Calculated properties

At the HSE06 level, orthorhombic intermetallic Ru$_{4}$NiPdAl$_{4}$ (space group Amm2, orthorhombic) (remark: doubtful: the cell and its end members may not have kept one structure) shows an energy of mixing from Ru2NiAl2 and Ru2PdAl2 in the I4mm structure of 21.81 meV/atom.